First-principles data

| Crystal | Symmetry | System | Method | Remark | Result |
|---|---|---|---|---|---|
| AgPd2Zn | P4/mmm | started as Cmmm | r²SCAN | - | atomic volume 15.1 A^3/atom |
| Y2Pd6In | P-3m1 | - | PBEsol | without LO-TO splitting | highest optical phonon frequency at Γ 267 cm-1 |
| Sr2NiPt3Si4 | P-4m2 | - | PBEsol | - | ΔHf -0.87 eV atom⁻¹ |
| Zr6Co4AgAu | I4/mmm | +0.5% uniaxial strain along [001] | HSE06 | - | density of electronic states g(E) within roughly 0.4 eV on either side of the Fermi level 0.838 states/eV per atom |
| ordered BaSe0.8Te0.2 | I4/m | - | GLLB-SC | doubtful | electron effective mass 0.43 mₑ |
| CdZnTe2 | P3m1 | - | r²SCAN | - | theoretical lowest direct band-gap energy E_dir 1.226 eV |
| Nb3Ru4In | R-3m | -0.75% biaxial strain in the (0001) plane | HSE12s | - | density of electronic states g(E) within roughly 0.2 eV on either side of the Fermi level 0.607 states/eV per atom; ΔE vs. the undeformed cell 2.319 meV atom⁻¹; mean in-plane stress (negative in compression) -3.324 GPa |
| SrHfGe2O6 | F-43m | on the lattice of SrHfPb2O6 | r²SCAN | - | theoretical lowest direct band-gap energy E_dir 2.195 eV |